compound; system; functional; remark; harmonic vibrational wavenumber ν̃ [1/cm]
silicon (001) (clean, 2x1 reconstruction); "band of the bend of SiH bonded to C and two Si (mixed with the C-Si stretch of SiH3 bonded to C; skeletal bend at C bonded to four Si; the higher in wavenumber of 2 such; one mode per cell) at the reacting site after the step SiH4(g) → SiH3* + H* (at the two atoms of one dimer (bare Si and bare C)), simulation cell of 2.4 nm²"; GGA-PBEsol; the product may have lower forms; 783